Computed values

formula & symmetry & system & method & result \\
\hline
BaMg$_{5}$Cd$_{2}$ & Immm & - & r²SCAN & electronic DOS in a window of about ±0.2 eV centered on the Fermi energy 0.507 states/eV per atom \\
Zr$_{2}$WTiTe$_{8}$ & C2/m & (100)-plane biaxial strain: -3% & r2SCAN+rVV10 & maximum distance from Zr to its first-shell neighbors 2.873 Å; ε$_{⊥}$ (normal to the (100) plane) 2.362 % \\